DFT results

We ran r2SCAN on the (001) surface of Ti3Ni4Sb4 (I-42m) (ending in TiSb2 over 2 Ni and, on the other side, ending in 2 Ni over Sb) and found that its averaged surface energy E_surf is 1.78 J/m2 and its azimuthally averaged mean surface stress (tensile > 0) is 1.1 N/m.

We ran r2SCAN on the Sr2CuZnO2Se2(10-11) surface (P3m1) (half a layer of O termination above Sr and, on the other side, half a layer of O termination above Zn) and found that its averaged surface energy E_surf is 0.76 J/m2 and its azimuthally averaged mean surface stress (tensile > 0) is -0.5 N/m.

We ran r2SCAN on the L21 Fe2MnSi(100) surface (2 Fe termination above MnSi and, on the other side, MnSi termination above 2 Fe) and found that its averaged surface energy E_surf is 2.23 J/m2 and its azimuthally averaged mean surface stress (tensile > 0) is 2.1 N/m.

When the manganese mononitride(100) surface (F-43m) (half a layer of N termination above Mn, pattern: 1 of 2 that end so) is calculated with r2SCAN, the averaged surface energy E_surf is 2.00 J/m2 and the azimuthally averaged mean surface stress (tensile > 0) is -0.4 N/m.

We ran r2SCAN on the (11-20) surface of Li8TaNb7O24 (R3) (ending in half a plane of O over half a plane of O and 2 O) and found that its averaged surface energy E_surf is 1.23 J/m2, its height of occupied surface states above the valence-band maximum (VBM) is 0.30 eV and its azimuthally averaged mean surface stress (tensile > 0) is 1.8 N/m.

When the La2PdGa7(100) surface (P4mm) (LaPdGa3 termination above LaGa4 and, on the other side, LaGa4 termination above LaPdGa3) is calculated with r2SCAN, the averaged surface energy E_surf is 0.97 J/m2 and the azimuthally averaged mean surface stress (tensile > 0) is 2.2 N/m.

We ran r2SCAN on the (001) surface of LuNiO3 (P21/c) (ending in LuO over O and, on the other side, ending in O over Ni) and found that its averaged surface energy E_surf is 1.93 J/m2 and its azimuthally averaged mean surface stress (tensile > 0) is 1.3 N/m.

When the Sr2Mg17(10-10) surface (P6_3/mmc) (half a layer of Mg termination above 2 Mg and, on the other side, half a layer of Mg termination above SrMg6) is calculated with r2SCAN, the averaged surface energy E_surf is 0.78 J/m2 and the azimuthally averaged mean surface stress (tensile > 0) is 0.3 N/m.